Within r²SCAN, the tetragonal Hf4NiAl(1 0 1) surface (space group #124) (8.1 Å thick) is found to have a density of states within about 0.2 eV of the Fermi level of 0.980 states/eV per atom.
Within GGA-PBEsol, the (100) surface of La3Ni2N3P2 (space group I4/mmm) (3.8 Å film) is found to have a density of states within about 0.2 eV of the Fermi level of 0.487 states/eV per atom.